{"compound": "non-crystalline Ge-doped ZnO (21 cation % Ge)", "method": "r2SCAN+rVV10", "remark": "a learned potential made the glass", "dielectric constant (electronic part)": 3.84, "relative permittivity ε_r (static)": 11.6}
{"compound": "non-crystalline Zr34.1Sc5.1O31N29.8", "method": "r2SCAN+rVV10", "remark": "a learned potential made the glass", "dielectric constant (electronic part)": 6.38, "relative permittivity ε_r (static)": 27.5}